Mg6SiO8 [Fm-3m] was studied in r2SCANh, where its net moment equals 0.00 μB/atom.
Within HSE06+D3, Ga2Se3 [P-3m1] is found to have a computed band gap of 0.00 eV. Measurements on Ga2Se3 (phase not stated) find a band gap of 2.0 eV.
Within G₀W₀@r2SCAN, LaHfN2 [R-3m] is found to have a lifetime of electrons at 2 eV by G0W0 of 6.6 fs, an inelastic mean free path of electrons at 2 eV by G0W0 of 3.5 nm, an inelastic mean free path of electrons at 5 eV by G0W0 of 1.0 nm, a lifetime of holes at 2 eV by G0W0 of 20.1 fs and an inelastic mean free path of holes at 2 eV by G0W0 of 6.8 nm.
Within r²SCAN, BaLaSn [I4/mmm] is found to have a shear modulus of 19 GPa and a Young's modulus of 47 GPa.
Within phonons alone in r2SCAN, at 300 K, CsCl-type AlNi is found to have a mean free path of electrons at 300 K in r2SCAN, with any correction for spin-orbit coupling of 18.9 nm and a phonon-limited resistivity at 300 K of 5.48 μΩ cm. When it is measured, the resistivity is 9.8 μΩ cm (CsCl structure, 298 K).
Within r²SCAN, Al$_3$N$_4$Sc [Amm2] is found to have a net moment of 0.00 μB/atom.
Within strained cells' levels (r2SCAN, without spin-orbit coupling), AgAlCd$_2$S$_4$ [I$\bar{4}$2m] is found to have an electrons' deformation potential of 4.4 eV.
Rh$_4$SnZn$_3$ [Im$\bar{3}$m] was studied in r²SCAN, where its shear modulus equals 88 GPa and its Young's modulus equals 229 GPa.
CdGeN$_2$ [Pna2$_1$] was studied in DD-r2SCANH with spin-orbit coupling, where its computed band gap equals 2.56 eV.
HoRu2B2 [Fddd] was studied in r²SCAN (remark: 4f moments left out), where its net moment equals 0.00 μB/atom.
Within r²SCAN, Al$_2$C$_3$Zr$_5$ [R$\bar{3}$m] is found to have an energy of formation of -0.81 eV/atom.
Cu2CdSnTe3S [Cm] was studied in the Bethe-Salpeter equation for an X-ray absorption spectrum (on r2SCAN's bands), where its cross-section at the first peak of the S K edge by the Bethe-Salpeter equation equals 0.15 Mb.